{"formula": "Ba6Ga7O16", "sg": "I-43d", "case": "(110) surface", "xc": "r²SCAN", "specific surface energy [J m⁻²]": 0.7}